Formula  Symmetry  Case  Theory  Remark  Ordinary weak-field Hall coefficient at 295 K (negative if electron-like) (averaged over directions) [×10⁻¹⁰ m³/C]
La3Cd2As6  C2/m  r2SCAN structure, axes b < c < a  r²SCAN + SOC + Boltzmann transport with a constant relaxation time  the same calculation in r2SCAN missed its lab check on Hall coefficients for a constant mean free path; the mean Hall coefficient's sign depends on the scattering that is assumed; so anisotropic that a polycrystal's value can lie far from the mean; numerically unsure, as it hardly conducts in one direction  1.75